DFT results

- hydroxylated α-cristobalite SiO$_{2}$(101) with 4.9 single silanols per nm², reaction Ru(chd)(CO)3 → Ru(chd)(CO)2* + CO (neutral ligand's displacement; chd = 1,3-cyclohexadiene), 1.63 nm² cell: transition-state theory on rev-vdW-DF2//r²SCAN+rVV10 (remark: not checked against measurements) log k (base 10, s⁻¹) referenced to the adsorbed state, T = 100 °C -6.5, log k (base 10, s⁻¹) referenced to the adsorbed state, T = 200 °C -2.2, log k (base 10, s⁻¹) referenced to the adsorbed state, T = 300 °C 0.6, log k (base 10, s⁻¹) referenced to the adsorbed state, T = 400 °C 2.6